First-principles data

Compound  Case  Method  Remark  Vertical +2 → +1 trap level referenced to the VBM of 4H-SiC [eV]  E_rel (q: +2 → +1, after the vertical transition) [eV]  Vertical +1 → +2 trap level referenced to the VBM of 4H-SiC [eV]  E_rel (q: +1 → +2, after the vertical transition) [eV]  1D configuration coordinate offset ΔQ, charge states +2/+1 [amu^½ Å]
interstitial C near the polar-face SiO₂/4H-SiC interfaces, model 3  interface 1, SiO₂ against the Si face ((0001)) of 4H-SiC, 1.9 Å into the 4H-SiC, bonded to 1 C and 2 Si when charged +2, to 4 Si when charged -2  HSE06 hybrid DFT  one site in one model; its depth differs with its charge; this method missed its lab check  1.13  0.51  0.14  0.49  1.0